{"compound": "tetragonal Rb4GaI5", "space_group": "I4, No. 79", "system": "(100) face, 22.5 Å slab", "method": "WC", "ionization potential [eV]": 4.95}
{"compound": "CsTl4I5", "space_group": "Immm", "system": "(010) surface, 10.6 Å film", "method": "PBEsol", "ionization potential [eV]": 5.08}
{"compound": "triclinic Cd3Hg2STe4", "space_group": "P1, No. 1", "system": "(010) face, 6.7 Å slab", "method": "vdW-DF2", "ionization potential [eV]": 5.48}
{"compound": "tetragonal Cu4ZrS4", "space_group": "I-42m, No. 121", "system": "(001) face, 5.3 Å slab", "method": "MS0", "ionization potential [eV]": 5.27}